Calculated properties

Q: What does r2SCAN meta-GGA give for the (11-20) surface of Sc2Pd3Sn2 [R3m] (6.8 Å film)?
A: The mean nearest-neighbour (NN) spacing is 2.711 Å, the vertical distance between the film's topmost and bottommost nuclei is 4.890 Å and the shortest interatomic contact is 2.611 Å.

Task: estimate the r2SCAN meta-GGA result for the InSbSnS (11-20) surface [R3m, No. 160] (4.8 Å film).
Answer: mean nearest-neighbour (NN) spacing 2.636 Å, vertical distance between the film's topmost and bottommost nuclei 3.421 Å and shortest interatomic contact 2.559 Å